We ran PBEsol on HSE06 geometries on the hafnium-calcium pair (HfAl–CaAl) in aluminum nitride (defect charge +1, electron spin 1/2, point symmetry ~C1) and found that its spin population summed over all Al atoms is 0.02 electrons, its spin population summed over all Ca atoms is 0.05 electrons, its spin population summed over all Hf atoms is 0.00 electrons and its spin population summed over all N atoms is 0.94 electrons. We ran PBEsol on HSE06 geometries on Al on Si's site next to P on Si's site in HfSiO4 [I41/amd] (charge -1, spin 1/2, about C1 symmetry) (remark: this charge is never the stable one) and found that its spin population summed over all Al atoms is 0.00 electrons, its spin population summed over all Hf atoms is 0.07 electrons, its spin population summed over all O atoms is 0.48 electrons, its spin population summed over all P atoms is 0.44 electrons and its spin population summed over all Si atoms is 0.01 electrons. We ran r2SCAN on HSE06 geometries on the iron-aluminum pair (FeGa–AlGa) in β-gallia (charge +1, spin 2, on the Ga site with 6 O at a mean 2.00 Å and the Ga site with 6 O at a mean 2.00 Å, about C1 symmetry) (remark: the ground state is unsure) and found that its spin population summed over all Al atoms is 0.00 electrons, its spin population summed over all Fe atoms is 3.45 electrons, its spin population summed over all Ga atoms is 0.04 electrons and its spin population summed over all O atoms is 0.51 electrons. When the hafnium-calcium pair (HfAl–CaAl) in corundum (aluminium oxide) (defect charge +1, electron spin 1/2, point symmetry ~C1) is calculated with DD-PBE0 on HSE06 geometries, the spin population summed over all Al atoms is -0.02 electrons, the spin population summed over all Ca atoms is 0.01 electrons, the spin population summed over all Hf atoms is 0.00 electrons and the spin population summed over all O atoms is 1.00 electrons. When the hydrogen-aluminum pair (H_i–Al_Zr) in monoclinic zirconium oxide [P21/c] (defect charge -1, electron spin 1/2, point symmetry ~C1) is calculated with HSE06 hybrid DFT (remark: this charge is never the stable one), the spin population summed over all Al atoms is 0.00 electrons, the spin population summed over all H atoms is 0.01 electrons, the spin population summed over all O atoms is 0.29 electrons and the spin population summed over all Zr atoms is 0.70 electrons. When the tungsten-aluminum pair (WHf–AlZr) in HZO [Pc] (spin-1/2 center of approximate C1 symmetry in the 0 charge state, polar o-phase, Hf and Zr ordered on alternate (001) planes) is calculated with HSE06 hybrid DFT, the spin population summed over all Al atoms is 0.00 electrons, the spin population summed over all Hf atoms is 0.02 electrons, the spin population summed over all O atoms is 0.21 electrons, the spin population summed over all W atoms is 0.75 electrons and the spin population summed over all Zr atoms is 0.02 electrons. We ran PBEsol on HSE06 geometries on the hafnium-aluminum pair (HfSi–AlSi) in α-quartz silicon dioxide [P3221] (defect charge 0, electron spin 1/2, point symmetry ~C1) (remark: HSE06, which gave the structure, may spread the hole too far) and found that its spin population summed over all Al atoms is -0.01 electrons, its spin population summed over all Hf atoms is 0.00 electrons, its spin population summed over all O atoms is 1.01 electrons and its spin population summed over all Si atoms is 0.00 electrons. When the oxygen-aluminum pair (OC–AlC) in cubic diamond (carbon) (spin-1/2 center with charge 0, near-Cs symmetry) is calculated with r2SCAN on HSE06 geometries, the spin population summed over all Al atoms is 0.01 electrons, the spin population summed over all C atoms is 0.91 electrons and the spin population summed over all O atoms is 0.09 electrons.